Calculated properties

In–P bond scission in In(OH)2(H2O)-PH2, a molecular model of InP, via acidic hydrolysis with H3O⁺ in water, with 2 extra water molecules treated explicitly, 1 mol L⁻¹ etchant, via hydrolysis | ωB97M-V/SMD//B3LYP-D4 (remark: this method missed its lab check; includes the metal's uptake of water; the metal may hold too few waters) | electronic energy of the reactant complex relative to the isolated reactants: -108.9 kJ/mol | electronic energy of the first transition state relative to the separated reactants (3 H transfers): -5.0 kJ/mol | electronic energy of the intermediate relative to the separated reactants (with the bond whole and no new group other than water on the metal): -72.1 kJ/mol | electronic energy ΔE of the second TS (rupture of the In–P bond) measured from the separated reactants: -56.7 kJ/mol | electronic energy of the product complex relative to the isolated reactants: -66.7 kJ/mol
SiGe cluster model SiH2(GeH3)-H undergoing Si-H oxidation by aqueous ClO⁻, stepwise oxidation mechanism, 3 additional explicit waters, etchant concentration 1 mol/L | ωB97M-V/SMD//B3LYP-D4 (remark: this method missed its lab check) | electronic energy of the reactant complex relative to the isolated reactants: -21.7 kJ/mol | electronic energy of the Si–O bond-forming first transition state with respect to the separated reactants: -18.7 kJ/mol | ΔE_elec of the intermediate (adduct) vs. separated reactants: -21.7 kJ/mol | electronic energy of the second transition state relative to the separated reactants (H-O forms, Si-H breaks and O-Cl breaks): 45.1 kJ/mol | electronic energy of the product complex relative to the isolated reactants: -443.6 kJ/mol
breaking of the Ta-O bond in a cluster model of Ta2O5, TaO(OH)2-OTaO(OH)2, on reaction with F⁻ in the aqueous phase, no further explicit solvent waters, etchant at 1 M, metal binds the new group first | ωB97M-V/SMD//B3LYP-D4 (remark: this method missed its lab check; includes the metal's uptake of water; the metal may hold too few waters; with so few waters the separated reactants lie too high, so the etchant seems too reactive; forms with a further bridge, which can be much lower, were left out) | electronic energy of the reactant complex relative to the isolated reactants: -81.3 kJ/mol | electronic energy of the Ta–F bond-forming first transition state with respect to the separated reactants: -73.0 kJ/mol | ΔEel of the intermediate vs. separated reactants (scissile bond intact, new non-aqua ligand on the metal): -154.6 kJ/mol | electronic energy ΔE of the second TS (rupture of the Ta–O bond) measured from the separated reactants: -71.6 kJ/mol | electronic energy of the product complex relative to the isolated reactants: -79.4 kJ/mol
the aqueous cleavage of the Si-Si bond of SiH(OSiH3)(SiH3)-SiH3 (a cluster model of silicon's native oxide) by F⁻ with NH4⁺, 3 further explicit waters, etchant at 1 mol/L, its parts already together, associative path | ωB97M-V/SMD//B3LYP-D4 (remark: this method missed its lab check) | electronic energy of the reactant complex relative to the isolated reactants: -41.8 kJ/mol | ΔEel (separated reactants → INT1 adduct): -41.6 kJ/mol | electronic energy of the second intermediate (bond cleaved, new group on the central atom) relative to the separated reactants: -0.9 kJ/mol | electronic energy of the third transition state (2 hydrogen transfers) with respect to the isolated reactants: 29.6 kJ/mol | electronic energy of the product complex relative to the isolated reactants: -135.1 kJ/mol
the aqueous oxidation of the Ge-H bond of GeH(SiH3)2-H (a cluster model of SiGe) by peracetic acid with HF, 3 further explicit waters, etchant at 1 mol/L, its parts already together, one-step oxidation | ωB97M-V/SMD//B3LYP-D4 (remark: this method missed its lab check) | electronic energy of the reactant complex relative to the isolated reactants: -23.3 kJ/mol | electronic energy of the product complex relative to the isolated reactants: -392.6 kJ/mol
the aqueous cleavage of the Si-N bond of Si(NH2)F2-NHSiH3 (a cluster model of silicon nitride) by water (helped by NH3), 3 further explicit waters, etchant at 1 mol/L, associative path | ωB97M-V/SMD//B3LYP-D4 (remark: this method missed its lab check) | electronic energy of the reactant complex relative to the isolated reactants: -32.9 kJ/mol | electronic energy of the first transition state (Si–O bond formation with hydrogen transfer) with respect to the isolated reactants: -16.7 kJ/mol | ΔEel (separated reactants → INT1 adduct): -88.7 kJ/mol | second-step (H transfer) transition-state electronic energy relative to the reactants at infinite separation: -70.4 kJ/mol | ΔE_elec of INT2 (adduct) vs. separated reactants: -102.6 kJ/mol | third-transition-state electronic energy ΔE measured from the isolated reactants (Si–O bond making): -59.1 kJ/mol
the aqueous oxidation of the Si-Si bond of SiH3-SiH3 (a cluster model of silicon) by HO2⁻, 6 further explicit waters, etchant at 1 mol/L, multistep oxidation | ωB97M-V/SMD//B3LYP-D4 (remark: this method missed its lab check) | electronic energy of the reactant complex relative to the isolated reactants: -20.0 kJ/mol | electronic energy of the Si–O bond-forming first transition state with respect to the separated reactants: -22.8 kJ/mol | electronic energy of the intact-bond intermediate relative to the reactant asymptote: -33.1 kJ/mol | electronic energy of the second transition state relative to the separated reactants (Si-O forms, Si-Si breaks and O-O breaks): 12.6 kJ/mol | electronic energy of the product complex relative to the isolated reactants: -555.2 kJ/mol
aqueous H2O2/NH3 oxidation of the Si-H bond, with Si(SiH3)2F-H as a cluster model of silicon, 3 additional explicit water molecules, 1 M preassociated etchant, stepwise oxidation | ωB97M-V/SMD//B3LYP-D4 (remark: this method missed its lab check) | electronic energy of the reactant complex relative to the isolated reactants: -32.6 kJ/mol | ΔE_elec of the intermediate (adduct) vs. separated reactants: -67.4 kJ/mol | electronic energy of the product complex relative to the isolated reactants: -487.8 kJ/mol
NH2O⁻ attack on Si(SiH3)2F-H (a cluster representing silicon) with Si–H cleavage in water, explicit solvation by 3 further H2O, 1 mol dm⁻³ etchant, by an associative mechanism | ωB97M-V/SMD//B3LYP-D4 (remark: this method missed its lab check) | electronic energy of the reactant complex relative to the isolated reactants: -35.6 kJ/mol | ΔEel (separated reactants → INT1 adduct): -89.8 kJ/mol | ΔE‡_elec (separated reactants → TS2, Si–O bond formation): -54.8 kJ/mol | ΔE_elec of INT2 (adduct) vs. separated reactants: -75.5 kJ/mol | electronic energy of the third transition state relative to the separated reactants (Si-H breaks and H transfer): -26.5 kJ/mol | electronic energy of the product complex relative to the isolated reactants: -156.8 kJ/mol
wet-etch cleavage of the Ge–O bond of Ge(GeH3)(OH)2–OGeH3 (Ge native-oxide cluster model) by HCl(aq), 3 additional explicit water molecules, 1 M preassociated etchant, associative pathway | ωB97M-V/SMD//B3LYP-D4 (remark: this method missed its lab check) | electronic energy of the reactant complex relative to the isolated reactants: -56.6 kJ/mol | electronic energy of the first transition state (Ge–Cl bond formation with hydrogen transfer) with respect to the isolated reactants: -36.4 kJ/mol | ΔE_elec of the intermediate (adduct) vs. separated reactants: -52.0 kJ/mol | electronic energy ΔE of the second TS (rupture of the Ge–O bond) measured from the separated reactants: -43.2 kJ/mol | electronic energy of the product complex relative to the isolated reactants: -52.3 kJ/mol
cleavage of the Si–O bond by H3PO4 in water for the Si(OH)3-OSi(OH)2F cluster model of SiO2, explicit solvation by 3 further H2O, 1 mol dm⁻³ etchant, by an associative mechanism | ωB97M-V/SMD//B3LYP-D4 (remark: this method missed its lab check) | electronic energy of the reactant complex relative to the isolated reactants: -71.8 kJ/mol | electronic energy of the first saddle point (Si–O bond making with 2 H transfers) relative to the separated-reactant asymptote: -20.5 kJ/mol | ΔEel (separated reactants → INT1 adduct): -47.3 kJ/mol | second-step (H transfer) transition-state electronic energy relative to the reactants at infinite separation: -25.4 kJ/mol | ΔE_elec of INT2 (adduct) vs. separated reactants: -33.2 kJ/mol | E_elec of the Si–O cleavage/H-transfer transition state TS3 relative to the sum of the isolated reactant energies: -4.2 kJ/mol
aqueous cleavage of the Si-O bond of Si(OH)3-OPO(OH)2 (a cluster model of phosphosilicate glass) by HF2⁻ with NH4⁺, 3 additional explicit water molecules, 1 M preassociated etchant, associative pathway | ωB97M-V/SMD//B3LYP-D4 (remark: this method missed its lab check) | electronic energy of the reactant complex relative to the isolated reactants: -85.3 kJ/mol | electronic energy of the first saddle point (Si–F bond making with 2 H transfers) relative to the separated-reactant asymptote: -57.4 kJ/mol | ΔE_elec of the intermediate (adduct) vs. separated reactants: -115.3 kJ/mol | ΔE(TS2, Si–O cleavage + H transfer) vs. separated reactants: -85.8 kJ/mol | electronic energy of the product complex relative to the isolated reactants: -107.4 kJ/mol
H3PO4-assisted attack of water on Si(OH)3-OTi(OH)3 (a cluster representing titanium silicate) that breaks the Si–O bond in aqueous solution, explicit solvation by 3 further H2O, 1 mol dm⁻³ etchant, by an associative mechanism | ωB97M-V/SMD//B3LYP-D4 (remark: this method missed its lab check; includes the metal's uptake of water; the metal may hold too few waters; forms with a further bridge, which can be much lower, were left out) | electronic energy of the reactant complex relative to the isolated reactants: -113.7 kJ/mol | electronic energy of the first saddle point (Si–O bond making with 2 H transfers) relative to the separated-reactant asymptote: -37.6 kJ/mol | ΔE_elec of the intermediate (adduct) vs. separated reactants: -41.2 kJ/mol | electronic energy ΔE of the second TS (rupture of the Si–O bond) measured from the separated reactants: -24.8 kJ/mol | electronic energy of the product complex relative to the isolated reactants: -80.2 kJ/mol